DFT results

[transition-state theory on r2SCAN+rVV10] a single Co adatom on Cu(100) with Ni in a quarter of its top layer (remark: not checked against measurements; the added element's arrangement is assumed; the prefactor is assumed, and may be tenfold off): adatom-surface atom exchange rate per path at 25 °C = 0.00059 s⁻¹, adatom-surface atom exchange rate per path at 100 °C = 0.89 s⁻¹, adatom-surface atom exchange rate per path at 250 °C = 3800 s⁻¹, adatom-surface atom exchange rate per path at 400 °C = 390000 s⁻¹